We ran DFT (PBEsol) on ordered ZnSe0.5Te0.5 (space group P-4m2) (-2.4% (001) biaxial strain) and found that its strain normal to the (001) plane is 2.789 %. We ran Tersoff (force field) on zincite (ZnO) (-0.8% (0001) biaxial strain) and found that its energy relative to the unstrained cell is 1.049 meV/atom and its mean in-plane stress, positive in tension is -1.797 GPa. When rock-salt ScN (space group Fm-3m) (+1% uniaxial strain along [001]) is calculated with DFT (r2SCAN), the energy relative to the unstrained cell is 1.263 meV/atom and the uniaxial stress, positive in tension is 3.487 GPa. When 3R-CaSi2 (space group R-3m) (uniaxial [11-20] strain of +2.4%, laterally clamped) is calculated with PET-OMat-S (machine-learned potential), the energy relative to the unstrained cell is 5.010 meV/atom and the uniaxial stress, positive in tension is 2.833 GPa.